Calculated properties

- B2 AlRu, (110) face, 6.3 Å thick: PET-OMat-S (machine-learned potential) surface energy 2.11 J/m2
- Co2AgCu [Cm], (010) face, 6.5 Å thick: DFT-PBEsol surface energy 1.87 J/m2
- InAlNSb [R3m], (11-20) face, 7.7 Å thick: DFT (LDA) surface energy 0.41 J/m2
- Li2GaPTe [P4/mmm], (110) face, 5.1 Å thick: DFT (r2SCAN) (remark: doubtful: it includes the strain energy of another functional's geometry) surface energy 0.33 J/m2
- TaW2 [P-3m1], (10-10) face, 11.8 Å thick: DFT-PBE surface energy 3.33 J/m2
- In3PSb2 [Imm2], (010) face, 20.1 Å thick: DFT (r2SCAN) (remark: doubtful: it includes the strain energy of another functional's geometry) surface energy 0.44 J/m2
- TiTaN2 [P-3m1], (10-10) surface, 12.7 Å film: r²SCAN+SOC (remark: doubtful: it includes the strain energy of another functional's geometry) surface energy 2.08 J/m2
- ordered Ga0.5Al0.5As0.5Sb0.5 [P3m1], (11-20) face, 8.4 Å thick: SevenNet-l3i5 (machine-learned potential) surface energy 0.44 J/m2
- W5Mo2 [Fmmm], (100) face, 4.8 Å thick: EAM (force field) surface energy 2.84 J/m2
- alpha-V2O5, (010) face, 11.6 Å thick: PBE+U (remark: doubtful: it includes the strain energy of another functional's geometry) surface energy 0.49 J/m2
- TiRuO4 [Cmmm], (010) face, 13.3 Å thick: revPBE (remark: doubtful: it includes the strain energy of another functional's geometry) surface energy 0.39 J/m2
- FePtNi [P3m1], (11-20) surface, 5.3 Å film: PET-OMat-S (machine-learned potential) surface energy 2.18 J/m2
- zinc-blende InP [F-43m], (110) surface, 6.3 Å film: SevenNet-0+D3(BJ) (machine-learned potential) surface energy 0.74 J/m2; vs lab value: surface energy = 0.86 J/m² ((110) face, fracture surface energy)
- rutile RuO2, (001) face, 20.1 Å thick: DFT-PBE (remark: doubtful: it includes the strain energy of another functional's geometry) surface energy 1.69 J/m2
- alpha-cristobalite SiO2 [P41212], (001) face, 5.3 Å thick: DFT (LDA) (remark: doubtful: it includes the strain energy of another functional's geometry) surface energy 2.21 J/m2; vs lab value: SiO2 (amorphous, fused silica): mean surface energy = 0.3 J/m² (approximate, solid-vapour)
- BaMgSi [P4/nmm], (100) face, 6.9 Å thick: DFT-PBEsol surface energy 0.90 J/m2